{"compound": "aqueous conversion of [Co(C5H7O2)(OH)(H2O)3]⁺ (octahedral, singlet, ligand bound by 2 carbonyl O) to [Co(C5H7O2)(OH)(H2O)3]⁺ (octahedral, quintet, ligand bound by 2 carbonyl O)", "system": "ligand, in any protonation state: acetylacetonate", "method": "ωB97M-V/SMD//B3LYP-D4 with no outer waters", "remark": "not checked against measurements", "Gibbs energy change under standard-state conditions at 25 °C [kJ mol⁻¹]": 29.4}
{"compound": "organosilica glass (SiCOH) with Si:CH3 = 3:2 (model composition Si27C18O45H54)", "system": "one H2O molecule, at one cell's bottleneck, in a ring of 12 Si and 12 O atoms, centred 2.22 Å from the nearest atom of the undisturbed glass, closest contact H to H 1.95 Å, at the transition state", "method": "r2SCAN+rVV10", "remark": "the glass is a bond-switching model; a lower path may be missing", "maximum guest harmonic frequency in the frozen-host approximation [1/cm]": 3880, "2nd highest guest harmonic frequency in the frozen-host approximation [1/cm]": 3790, "3rd highest harmonic frequency of the guest (host atoms fixed) [1/cm]": 1560, "guest harm. vib. freq. (4th highest, glass fixed) [1/cm]": 440, "guest harm. vib. freq. (5th highest, glass fixed) [1/cm]": 400, "guest harm. vib. freq. (6th highest, glass fixed) [1/cm]": 280}
{"compound": "Si–N bond cleavage by aqueous H2F3⁻ in the silicon nitride cluster model Si(NH2)(OH)2-NH2", "system": "3 extra explicit H2O, [etchant] = 1 M, associative pathway", "method": "LC-ωPBE-D3(BJ)/SMD//B3LYP-D4", "remark": "this method missed its lab check", "reactant-complex free energy at 25 °C, referenced to the free reactants [kJ mol⁻¹]": -14.6, "first transition-state free energy with respect to infinitely separated reactants (silicon–fluorine bond formation and hydrogen transfer, 25 °C) [kJ mol⁻¹]": 20.7, "Gibbs free energy of the first intermediate (adduct) relative to the separated reactants at 25 °C [kJ mol⁻¹]": -35.1, "G_rel of intermediate 2 (adduct, 25 °C, reference: reactants at infinite separation) [kJ mol⁻¹]": -36.6, "Gibbs energy of the Si–N cleavage/H-transfer transition state TS2 at 25 °C relative to the reactants at infinite separation [kJ mol⁻¹]": -16.7, "ΔGPC relative to isolated reactants (T = 25 °C) [kJ mol⁻¹]": -64.2}
{"compound": "aqueous [Sn(C6H6O7)(OH)2(H2O)2] + 2 e⁻ ⇌ [Sn(C6H4O7)(H2O)]²⁻ + 3 H2O", "system": "ligand, in any protonation state: citrate", "method": "PBE0-D3(BJ)/SMD//B3LYP-D4 with 12 explicit outer waters", "remark": "the method's mean absolute error on like measurements is 0.19 V", "E° vs SHE [V]": 0.09}
{"compound": "monoclinic zirconium oxide", "system": "substitutional As on the O site (AsO), oxygen site having 3 zirconium neighbours, mean distance 2.09 Å, excess of spin-up over spin-down worth 0 μB at charge +1 and 1 μB at charge 0, charge +1 relaxed to a metastable form", "method": "HISS", "remark": "it has rearranged away from the named sites; a lower electronic state was found; one charge is never the lowest (negative U); such values missed their lab check", "vertical transition energy for radiative electron capture, initial charge state +1 [eV]": 0.19, "Franck-Condon photoionization energy for electron release from charge 0 [eV]": 3.74}
{"compound": "ditantalum nitride", "space_group": "P-31m", "system": "Cl in an interstitial position (Cl_i), Cl in another low-energy site, 6×Ta + 1×N coordination, host N moved off the lattice sites, 2.06 Å away from the nearest ideal Ta site", "method": "r2SCAN+rVV10 on rescaled r2SCAN geometries", "remark": "not checked against measurements; the lowest interstitial has a host atom off its site, which may take a high barrier to reach", "ZPE-uncorrected site energy measured from the r2SCAN-preferred chlorine site (coordination of 6 Ta and 1 N, host nitrogen displaced off the lattice sites) [eV]": 0.07}
{"compound": "layered hexagonal (held flat) AlN with Mg on 16.7% of the cation sites and Ti on 16.7% of the cation sites", "system": "clamped to the wurtzite phase's (0001) plane at 0% biaxial strain, one quasi-random Al32Mg8Ti8N48 cell", "method": "DFT-PBEsol", "remark": "not checked against measurements", "relative energy with respect to the wurtzite film [meV per formula unit]": 219.8}
{"compound": "N(CH3)2 ligand dissociation Al(N(CH3)2)3* → Al(N(CH3)2)2* + N(CH3)2* on the Al/Ni-terminated (110) surface of NiAl at a PF3 precoverage of 3.7 nm⁻²", "system": "lateral cell area: 1.64 nm²", "method": "harmonic transition-state theory on RPBE//rev-vdW-DF2", "remark": "the layer rearranges into a higher form than its reference, and a lower one may exist; may be too fast, as any rise to the separated fragments isn't counted; the reactant is unbound in this method, so this means little", "log10 of the forward rate constant in s⁻¹ at 200 °C": 4.3, "log10 of the forward rate constant in s⁻¹ at 300 °C": 5.8, "log10 of the forward rate constant in s⁻¹ at 400 °C": 6.9}
{"compound": "wurtzite aluminum nitride", "space_group": "P63mc", "system": "B–Ca defect pair (BAl–CaAl), charge state 0, Cs symmetry", "method": "PBEsol at r2SCAN's lattice", "d_min(B–N) at the defect [Å]": 1.446}
{"compound": "slab model of the monoclinic Hf0.5Zr0.5O2 (001) surface (P21/c, free-standing, 6 cation layers)", "system": "Hf and Zr in alternate planes, 2×1 cell, bare, doped with 2 Sc for Hf and 1 O vacancy per 53 Å² cell, dopants in the middle layers", "method": "r2SCAN+rVV10", "remark": "not checked against measurements; the k-mesh can miss a band edge", "E_vac − E_VBM at the face with the higher vacuum level before doping [eV]": 7.52, "IP at the lower-vacuum-level face (pre-doping) [eV]": 7.34, "electron affinity at the face with the higher pre-doping vacuum level [eV]": 3.93, "electron affinity of the surface that had the lower vacuum level before doping [eV]": 3.75, "theoretical band gap (counting any surface states) [eV]": 3.59}
{"compound": "Al(111) (clean surface)", "system": "Cl atom (in Cl4W; bonded to W; one of 2 alike) of the adsorbed product of the step WCl5 → WCl4* + Cl*, 0.91 nm⁻² coverage", "method": "r2SCAN ΔSCF on r2SCAN+rVV10 geometries", "remark": "its lab check passed, but had no case like this; the product may have lower forms", "binding energy of the Cl 2p3/2 photoemission line (zero at the Fermi level, calibrated using one measured line) [eV]": 198.14}
{"compound": "Si0.5Ge0.5(100)-(2×1):H surface with one H bonded to each dimer atom", "system": "recoil ejection of GeH from the surface, 9.832 eV center-of-mass recoil of GeH along the outward normal, with its Ge atom 1.49 Å below the highest atom and 3 Ge-Si bonds to the substrate, cell area 1.22 nm², T = 0 K, one trajectory", "method": "r2SCAN molecular dynamics", "magnetization integrated over the atomic spheres of the GeH at 10.2 fs [μ_B]": 0.00, "magnetization integrated over the atomic spheres of the GeH at 21.53 fs [μ_B]": 0.00, "magnetization integrated over the atomic spheres of the GeH at 34.14 fs [μ_B]": 0.00, "magnetization integrated over the atomic spheres of the GeH at 49.46 fs [μ_B]": 0.06, "magnetization integrated over the atomic spheres of the GeH at 67.21 fs [μ_B]": 0.00, "magnetization integrated over the atomic spheres of the GeH at 87.93 fs [μ_B]": 0.00}
{"compound": "transition structure for formation of CoI(CO)3 and Al(CH2CHCH2)I2 via gas-phase ligand exchange of Co(CH2CHCH2)(CO)3 with AlI3", "system": "singlet PES, step 1/2", "method": "ωB97X-D3(BJ)", "distance between the Co and C atoms whose bond is broken in the reaction [Å]": 2.01, "Mayer bond order of the Co–C bond broken in the reaction": 1.62, "distance between the Al and I atoms whose bond is broken in the reaction [Å]": 2.49, "Mayer bond order of the Al–I bond broken in the reaction": 1.10, "Co-I internuclear distance for the bond formed in going from reactants to products [Å]": 4.01, "Co-I MBO (bond formed on reaction)": 0.00}
{"compound": "the reaction Pt(acac)2(g) + Si2H6(g) → Pt(s) + 2 SiH3OC(CH3)(CHC(CH3)(O))(g)", "system": "acac: acetylacetonate", "method": "RPBE//rev-vdW-DF2", "remark": "this method missed its lab check, putting depositions too far uphill", "reaction energy from total electronic energies [eV]": -1.47, "reaction Gibbs energy at 200 °C with all gaseous species at partial pressures of 1 bar [eV]": -1.53, "reaction Gibbs energy at 300 °C with all gaseous species at partial pressures of 1 bar [eV]": -1.55, "reaction Gibbs energy at 400 °C with all gaseous species at partial pressures of 1 bar [eV]": -1.57}
{"compound": "4H-silicon carbide", "system": "pair made of substitutional Ga on the Si site and substitutional vanadium on the Si site, ground-state configuration in each charge state", "method": "DD-r2SCAN", "remark": "the pair may not be bound; not checked against measurements", "(2-/1-) level relative to the valence band maximum [eV]": 2.69, "pressure dependence of the (-1/-2) level above EV, d(ET − EV)/dP [meV/GPa]": 17, "d(EC − ET)/dp, -1/-2 level [meV/GPa]": -14}
{"compound": "C", "space_group": "Fd-3m", "system": "Hg on C's site, charge +1, spin 3/2, about Td symmetry, nucleus: Hg with 4 C at 1.94 Å, part of the defect, 1.94 Å from the atom with the most spin", "method": "DFT-HSE06", "remark": "the isotropic part lacks core polarization", "¹⁹⁹Hg principal hyperfine constant A1 (smallest in magnitude) [MHz]": -1251, "¹⁹⁹Hg hyperfine tensor eigenvalue of intermediate absolute value [MHz]": -1251, "largest-magnitude principal value of the ¹⁹⁹Hg hyperfine tensor [MHz]": -1251}
{"compound": "oxygen vacancy with incorporated hydrogen near the interface between amorphous SiO2 and the amorphous InGaZnO4 beneath it", "system": "at a depth of 0.1 Å in amorphous SiO2 from interface 2", "method": "DFT-HSE06", "remark": "one site in one model; the passivant doesn't stay bonded at the defect; its depth differs with its charge", "net spin magnetic moment in charge state +2 [μ_B]": 1, "nearest-neighbor distance of the H atom, to O, charge state +2 [Å]": 0.998, "intrinsic atomic orbital charge, H atom, q = +2 [e]": 0.36, "maximum Hirshfeld spin moment on a single atom (In), charge state +2 [μ_B]": 0.48}
{"compound": "transition state for diffusion of S into the Si/Ti-terminated C54-TiSi2(131) surface", "system": "axes a < b < c, 1.4 S atoms/nm², between its most stable site on the surface and that 2.15 to 4.3 Å deep", "method": "rev-vdW-DF2", "remark": "the saddle leads to a state with a displaced host atom", "largest shift in a host atom's position [Å]": 1.97, "energy penalty for host lattice deformation [eV]": 4.38}
{"compound": "HfS2 (P-3m1) with P on 5.56% of the S sites (1.7×10²¹ cm⁻³)", "system": "non-SOC calculation, bulk layered phase, ordered array of charge-neutral dopants, undoped lattice constants from r2SCAN+rVV10", "method": "TASK on r2SCAN+rVV10 geometries", "remark": "not checked against measurements", "P character at the bottom of the conduction band [%]": 1.6, "Ec(minority spin) − Ec(majority spin) [eV]": 0.016}
{"compound": "amorphous In-Zn oxide (In:Zn = 1:5)", "system": "O atom (bonded to 2 In and 2 Zn; 3.89 Å from the defect) at interstitial H (charge -1; as a hydroxyl; nearest metals Zn at 2.4 Å, Zn at 2.4 Å, In at 2.6 Å, Zn at 2.7 Å and In at 2.9 Å)", "method": "DFT-r2SCAN", "remark": "not checked against measurements; a learned potential made the glass; it may ionize in a larger cell; metals trap two of the electrons, and in HSE06 such forms are almost never as stable as charge +1; without the cell's charged background, about 0.2 eV higher per unit of positive charge; with the core hole its sign may differ", "O 1s binding energy shift in the initial-state approximation, relative to the O mean in the pristine film [eV]": 0.33, "O 1s binding energy shift without final-state effects, relative to the same atom in the absence of the defect [eV]": 0.20}
{"compound": "aqueous cleavage of the Si-O bond of Si(CH3)2-O in the ring Si(CH3)2O(SiH2O)3 (a cluster model of a low-k organosilicate) by acid hydrolysis with H3O⁺", "system": "3 extra explicit H2O, [etchant] = 1 M, associative pathway", "method": "PBE0-D3(BJ)/SMD//B3LYP-D4", "remark": "this method missed its lab check; probably too high, as the hydronium must stay beside the bond", "Gibbs free energy of activation ΔG‡ at 25 °C for the greatest climb from the reactants or any previously reached minimum [kJ mol⁻¹]": 103.7, "lg(k/s⁻¹) per bond from Eyring theory at 25 °C and c(etchant) = 1 mol/L": -5.4}
{"compound": "rhombohedral lanthanum aluminum oxide", "space_group": "R-3c", "system": "substitutional Ca on the Al site (CaAl)", "method": "r2SCAN with HSE06 band edges + a polaron self-interaction correction", "remark": "this method missed its lab check on levels", "no-phonon line energy for electron trapping by the defect in charge state 0 [eV]": 4.40, "relaxation energy E_rel (electron capture, initial charge 0) [eV]": 1.32, "average vibrational quantum for electron capture by a centre of charge 0 [meV]": 61, "lower limit of the Huang-Rhys parameter for electron capture at q = 0": 21.7, "classical barrier height Eb for radiationless electron capture at defect charge 0 [eV]": 1.80, "emission FWHM at room temperature for electron capture in charge state 0 [eV]": 0.73}
{"compound": "polar Pca2₁ phase of HfO2 with 6.25 cat.% Gd and compensating vacancies on 1.56% of O sites", "system": "film orientation (001), -2% biaxial strain, single quasi-random Hf30Gd2O63 supercell, lowest unconstrained path located for switching 32 formula units", "method": "DFT-PBEsol", "remark": "not checked against measurements; the path passes a structure below both polar states", "barrier height for polarization switching [meV per formula unit]": 27.9}
{"compound": "elementary step *CH3CNCH3 → *CH3CNCH2 + *H on the Ni/Si-terminated (010) facet of NiSi in the cell setting with b < a < c", "method": "harmonic transition-state theory on RPBE//rev-vdW-DF2", "log10 of the forward rate constant in s⁻¹ at 200 °C": 2.0, "log10 of the forward rate constant in s⁻¹ at 300 °C": 3.7, "log10 of the forward rate constant in s⁻¹ at 400 °C": 4.9, "300 °C reverse rate constant per site at unit coverages, log10(k/s⁻¹)": 7.4}